Computed values

DFT-PBEsol predicts that MoS₃ (Imma) has a N(E) within ~0.4 eV of E_F of 0.630 states/eV per atom.
DFT-PBEsol gives Al₂NP (P3m1) ((101̄0)-plane biaxial strain: +2.4%) a cell volume per atom of 15.4 Å³ per atom.
DFT-PBE gives Al₂Mo (P4/mmm) ((001)-plane biaxial strain: +0.75%) a N(E) within ~0.2 eV of E_F of 0.503 states/eV per atom, a mean Fermi velocity ⟨v_F⟩ of 4.061 10⁵ m/s, a strain energy per atom of 1.297 meV/atom and an average in-plane stress (tensile positive) of 1.423 GPa.
DFT-PBEsol predicts that ZnCd₂MgS₄ (P3m1) (uniaxial strain ∥ [112̄0]: +0.8%) has an electron band mass of 0.17 m₀.